| Crystal | Space group | System | Functional | Remark | Result | expt. |
|---|---|---|---|---|---|---|
| MnPSeS2 | - | sheet | DFT-PBEsol | not the ground state | theoretical band gap 0.00 eV | - |
| Li2ScInO4 | I-4m2 | - | DFT-r2SCAN | - | enthalpy of formation -2.58 eV per atom | - |
| rhombohedral BN | - | sheet, 4 layers | rev-vdW-DF2 | - | mean distance to the closest neighbouring atom 1.450 Å; separation of the outermost nuclei along the surface normal 9.860 Å; mean interlayer spacing ⟨d⟩ 3.286 Å | - |
| Co2PtNi2 | R3m | - | EAM (force field) | - | volume per atom 11.8 Å³/atom | - |
| In2AlPAs2 | Cm | (010) surface plane, 8.4 Å film | DFT-PBE | - | surface energy 0.55 J/m^2 | - |
| In2Bi | P-6m2 | (11-20) surface plane, 8.1 Å film | DFT (LDA) | - | theoretical band gap 0.00 eV | - |
| TaNbVN3 | P3 | neutral vanadium on the Ta site, 36-atom cell, from the pure elements | DFT-r2SCAN | - | formation enthalpy 0.55 eV | - |
| WMo2TaN4 | P-6m2 | Sn substituting for Mo, 1 in 8 | AM05 | - | density of states within about 0.4 eV of the Fermi energy 0.332 states/eV per atom | - |
| PbSnO2 | P4mm | sheet, 1 layer | DFT (LDA) | doubtful | IP 5.68 eV | - |
| LaAgO2 | P6_3/mmc | (11-20) surface plane, 9.6 Å film | PBE+D3(BJ) | - | conduction band minimum below the vacuum level 1.49 eV | - |
| MoWSe4 | P-3m1 | Cr at the W position (CrW), 25% Cr | rev-vdW-DF2 | doubtful | a 3.291 Å; unit-cell parameter c 26.03 Å; avg. dopant–NN distance (6 neighbors) 2.450 Å; relative change in volume per atom -1.098 % | - |
| HfSiC2 | P3m1 | neutral Si on the C site (SiC) (next to 1 Hf and 3 Si), 32-atom cell | DFT-r2SCAN | - | mean radial displacement of the defect's first coordination shell (positive outward) 0.260 Å; greatest distance moved by any host atom 0.462 Å | - |
| CaBi2 | Cmcm | (110) surface plane, 9.1 Å film | DFT-PBEsol | - | electron work function 2.76 eV | - |
| HfVN2 | Pmmn | - | DFT-PBE | - | enthalpy of formation -1.26 eV per atom | - |
| stannite Cu2CdSnS4 | - | neutral interstitial H atom (H_i), 32-atom cell | DFT-PBE | doubtful | theoretical width of the largest electronic gap close to EF 0.329 eV | undoped Cu2CdSnS4 (stannite, I-42m): band gap 1.29 eV (direct) |
| HfZrCN | P4/mmm | Pb at the Hf position (PbHf), 1 in 8 | DFT-PBE | - | density of states within about 0.4 eV of the Fermi energy 0.226 states/eV per atom | - |
| Zn2SSe | C222 | neutral Se vacancy defect (VSe), under +0.75% of biaxial strain in the (110) plane ({100} on the underlying cubic axes), 32-atom cell, from the pure elements | PBE+D3(BJ) | doubtful: it includes the strain energy of another functional's geometry | formation enthalpy 3.74 eV | - |
| SnSSe | C2/m | sheet, 2 layers | HSE06@PBE | - | theoretical min. direct gap 1.517 eV | - |
| In4AlN2Sb3 | R3m | (11-20) surface, 8.3 Å film | r²SCAN+D3(BJ)-ATM | - | conduction band minimum below the vacuum level 4.50 eV | - |
| monoclinic NiWO4 | - | Ga at the Ni position (GaNi), 1 in 4 | DFT-PBE | - | substitutional energy -1.85 eV | - |
| zinc-blende SiGe | - | (110) surface plane, 9.9 Å film, hydrogen-capped | DFT-PBE | - | IP 4.53 eV | - |
| Au3Ag | C2/m | (010) surface plane, 8.6 Å film | PET-OMat-S (machine-learned potential) | - | surface energy 0.86 J/m^2 | - |
| Y3InN4 | R-3m | neutral In vacancy, under +1.2% of biaxial strain in the (0001) plane ({111} on the underlying cubic axes), 32-atom cell | DFT-PBEsol | - | largest atomic spin magnetic moment 0.121 Bohr magnetons | - |
| Na2PtH6 | Fm-3m | (110) surface plane, 10.2 Å film | DFT (LDA) | - | IP 6.21 eV | - |